monoclinic Al2 Ga1 O7 P1 in Cm, #8
functional: BEEF-vdW
bulk modulus B_0: 161 GPa

tetragonal Al1 Cu1 S4 Sn1 in I-4, #82
functional: SevenNet-l3i5 (machine-learned potential)
bulk modulus B_0: 39 GPa